Compound & Method & Remark & Result \\
\hline
H_i defect in amorphous Sn-Zn oxide, cation ratio Sn:Zn = 2:1 & DD-PBE0 & a learned potential made the glass; not checked against measurements; some of its traps are shallow in r2SCAN, and may ionise in a larger cell & standard deviation among sites of the thermodynamic charge transition level (+1/-1) 0.36 eV; standard deviation over sites of the transition level ε(+1/-1), including any exothermic hop at each charge 0.32 eV \\
an O vacancy in amorphous Ga-Zn oxide (Ga:Zn = 1:2) & r²SCAN & a learned potential made the glass; not checked against measurements; the RPA puts such levels lower in energy & standard deviation among sites of the thermodynamic charge transition level (+2/0) 0.28 eV \\
H_i defect in amorphous In-Mg oxide, cation ratio In:Mg = 5:1 & HSE06 (relaxed in HSE06) & a learned potential made the glass; not checked against measurements; the RPA puts such levels lower in energy & std. dev. among sites of the +1/-1 transition energy level (only hydride sites kept for q = -1) 0.20 eV \\
O_i defect in amorphous In-Zn oxide, cation ratio In:Zn = 1:1 & HSE06 (relaxed in HSE06) & a learned potential made the glass; not checked against measurements, and a related check on crystals missed & standard deviation among sites of the thermodynamic charge transition level (0/-2) 0.13 eV; standard deviation over sites of the (0/-2) transition level above the valence band maximum 0.14 eV \\
H_i defect in amorphous In-Hf oxide, cation ratio In:Hf = 5:1 & HSE06 (relaxed in HSE06) & a learned potential made the glass; not checked against measurements; the RPA puts such levels lower in energy; some of its traps are shallow in r2SCAN, and may ionise in a larger cell & standard deviation among sites of the thermodynamic charge transition level (+1/-1) 0.25 eV; standard deviation over sites of the transition level ε(+1/-1), including any exothermic hop at each charge 0.23 eV \\
H_i defect in amorphous In-Sc oxide, cation ratio In:Sc = 5:1 & HISS & a learned potential made the glass; not checked against measurements; some of its traps are shallow in r2SCAN, and may ionise in a larger cell & standard deviation among sites of the thermodynamic charge transition level (+1/-1) 0.25 eV; standard deviation over sites of the transition level ε(+1/-1), including any exothermic hop at each charge 0.28 eV \\
H_i defect in amorphous In-Ge oxide, cation ratio In:Ge = 5:1 & HSE & a learned potential made the glass; not checked against measurements; the RPA puts such levels lower in energy; some of its traps are shallow in r2SCAN, and may ionise in a larger cell & standard deviation among sites of the thermodynamic charge transition level (+1/-1) 0.18 eV; standard deviation over sites of the transition level ε(+1/-1), including any exothermic hop at each charge 0.18 eV \\
H_i defect in amorphous In-Ta oxide, cation ratio In:Ta = 5:1 & r²SCAN & a learned potential made the glass; not checked against measurements; the RPA puts such levels lower in energy; single trapped electrons weren't searched, and may be lower in hybrids & std. dev. among sites of the +1/-1 transition energy level (only hydride sites kept for q = -1) 0.19 eV \\
interstitial H in amorphous In-Ga-Zn oxide (In:Ga:Zn = 5:1:3) & DD-PBE0 & a learned potential made the glass; not checked against measurements; some of its traps are shallow in r2SCAN, and may ionise in a larger cell & standard deviation among sites of the thermodynamic charge transition level (+1/-1) 0.17 eV \\
H interstitial in 1:2:4 (Al:Sn:Zn) amorphous Al-Sn-Zn oxide & DD-PBE0 & a learned potential made the glass; not checked against measurements; some of its traps are shallow in r2SCAN, and may ionise in a larger cell & standard deviation among sites of the thermodynamic charge transition level (+1/-1) 0.25 eV; standard deviation over sites of the transition level ε(+1/-1), including any exothermic hop at each charge 0.29 eV \\
interstitial O in amorphous In-Ga-Zn oxide (In:Ga:Zn = 3:1:2) & HISS & a learned potential made the glass; not checked against measurements, and a related check on crystals missed & standard deviation among sites of the thermodynamic charge transition level (0/-2) 0.18 eV; standard deviation over sites of the (0/-2) transition level above the valence band maximum 0.18 eV \\
Cl_O defect in a-Ga-Zn-O (Ga/Zn = 1/1) & HSE06 (relaxed in HSE06) & a learned potential made the glass; not checked against measurements; some of its traps are shallow in r2SCAN, and may ionise in a larger cell & standard deviation among sites of the thermodynamic charge transition level (+1/-1) 0.22 eV \\